SrZn4Ga3 (P4/mmm)
functional: DFT (r2SCAN)
mean Bader charge (Sr): 1.36 e
mean Bader charge (Zn): -0.01 e
mean Bader charge (Ga): -0.44 e

NiSeO4 (Pmn21)
functional: hybrid DFT (HSE06)
computed least direct gap: 4.80 eV

L12 Pt3In
functional: DFT (r2SCAN)
mean Bader charge (Pt): -0.38 e
mean Bader charge (In): 1.15 e

Pr2O2Te (I4/mmm)
functional: DFT (r2SCAN)
hole mass (in the ab plane): 0.38 m_e
hole mass (along c): 2.6 m_e

Ni3ZnB2 (C2/m)
functional: DFT (r2SCAN)
states at the Fermi level: 0.31 per eV per atom

C3H8N4O2 (P21/c)
functional: r2SCAN+rVV10
electron mass (along b): 5.8 m_e
electron mass (at 30° from [101]): 6.3 m_e
electron mass (at 16° from [10−1]): 19 m_e

C15H17N5S2 (P-1)
functional: r2SCAN+rVV10
mean Bader charge (C): 0.26 e
mean Bader charge (H): 0.08 e
mean Bader charge (N): -1.10 e
mean Bader charge (S): 0.13 e

FePd9Sb2 (P4/mmm)
functional: DFT (r2SCAN)
sizes of spin moments (with spin-orbit coupling, Fe): 3.63 μB
net spin moment (with spin-orbit coupling): 4.45 μB per formula unit

Sr2BN2I (P2_1/m)
functional: DFT (r2SCAN)
distance to the next valence band: 0.00 eV

WSb2O6 (Aea2)
functional: DFT (r2SCAN)
electron effective mass: 1.70 m_e

Co2AuSi4 (R-3m)
functional: DFT (r2SCAN)
plasma frequency: 5.69 eV
rms Fermi velocity: 6.88 ×10⁵ m/s
resistivity times mean free path: 10.8 ×10⁻¹⁶ Ω m²
lowest plasma frequency: 2.62 eV
highest plasma frequency: 6.72 eV
resistivity times mean free path along best axis: 7.73 ×10⁻¹⁶ Ω m²

Hf2TlC MAX phase
functional: DFT (r2SCAN)
states at the Fermi level per eV per atom of its element (Hf 5d): 0.36
states at the Fermi level per eV per atom of its element (Tl 6s): 0.031
states at the Fermi level per eV per atom of its element (Tl 6p): 0.12
states at the Fermi level per eV per atom of its element (C 2p): 0.031